DFT results

The point defect v_O in ordered Hf0.5Zr0.5O2 [Pc] (polar orthorhombic phase, Hf and Zr in alternate (001) planes, charge -1, spin 1/2, on the O site with 2 Hf and 2 Zr at a mean 2.19 Å, about C1 symmetry, nucleus: Zr with 6 O at 2.10 to 2.42 Å, with the most spin) was studied in DD-PBE0 on HSE06 geometries (remark: hardly checked against measurements for such a metal; much of the isotropic part may be the PAW potential's error; the isotropic part is numerically unsure by about 3 MHz; the orbital term is left out, and may be large; the isotropic part lacks core polarization), where its isotropic ⁹¹Zr hyperfine coupling a equals 34.8 MHz. The point defect C_O in monoclinic zirconia (charge +3, spin 1/2, on the O site with 3 Zr at a mean 2.09 Å, about C1 symmetry, nucleus: Zr with 6 O at 2.03 to 2.32 Å and 1 C at 2.48 Å, 2.48 Å from the atom with the most spin) was studied in HSE06 hybrid DFT (remark: the isotropic part is numerically unsure by about 3 MHz; the isotropic part lacks core polarization), where its isotropic ⁹¹Zr hyperfine coupling a equals -40.4 MHz.